With PBEsol, we obtain for a Zr adatom on Rh(110) (remark: the same calculation in r2SCAN+rVV10 missed its lab check on metal adatoms; one such structure, met by chance) a free-atom-referenced adsorption energy once the atom has entered or restructured the surface of -9.047 eV.
Calculations on a single Hf adatom at a close-packed step on the Cu(100) surface with r²SCAN+rVV10 (remark: this method missed its lab check on metal adatoms; one such structure, met by chance) yield a free-atom-referenced adsorption energy once the atom has entered or restructured the surface of -5.884 eV.
With r²SCAN+rVV10, we obtain for a single Nb adatom on Ru(0001), with a full layer of H in fcc hollows (remark: this method missed its lab check on metal adatoms; one such structure, met by chance) a free-atom-referenced adsorption energy once the atom has entered or restructured the surface of -5.483 eV.
With r²SCAN+rVV10, we obtain for one molybdenum atom adsorbed on a 1T-phase PtSe2 monolayer (remark: this method missed its lab check on metal adatoms; one such structure, met by chance) a free-atom-referenced adsorption energy once the atom has entered or restructured the surface of -4.427 eV.